DFT results

tetragonal CsAuCl3(112)/cubic LaAlO3(110) / r2SCAN+rVV10 with HSE06 band edges / valence offset (film less substrate) 0.36 eV / conduction offset (film less substrate) -3.67 eV
orthorhombic InPO4(011)/rhombohedral Ga2O3(01-12) / r2SCAN+rVV10 with HSE06 band edges / valence offset (film less substrate) 0.00 eV / conduction offset (film less substrate) -0.11 eV